Compound & Case & Functional & Remark & net Pt growth per cycle at 300 °C [atoms/nm²] & net Si growth per cycle at 300 °C [atoms/nm²] \\
\hline
thermal ALD of PtSi on Si-terminated PtSi(011) (axes b < a < c) from PtCl2(CO)2, then SiH3N(CH3)2 & doses: 10 Pa for 2 s then 100 Pa for 10 s, with 5 s purges & a mean-field microkinetic model on rev-vdW-DF2 (worse than guessing on published processes) & this model missed its lab check; growth from the precursor alone may be false; the model has no sink for the precursor's carbon, so any that stays limits growth; some by-products' volatility is assumed; saturation is unsure, as dense layers rebuild the surface; self-limited growth, with solid SiC favoured & 9.6 & 9.6 \\